compound & case & theory & remark & net spin moment (charge state +2) [μB] & length of the Br atom's shortest bond, to N (charge state +2) [Å] & intrinsic atomic orbital (IAO) charge of the Br atom (charge state +2) [e] \\
\hline
dangling bond on a Si atom bonded to three N, with Br added, near the interface of Si$_3$N$_4$ on the polar orientations of GaN & 1.0 Å inside the a-Si$_3$N$_4$ layer, measured from interface 2 with the N-face (000$\bar{1}$) of GaN & HSE06 hybrid DFT & one site in one model; the passivant doesn't stay bonded at the defect; the defect moves or rebonds away from this site; its rebonding leaves an atom further out short of a bond & 0.00 & 1.915 & 0.35 \\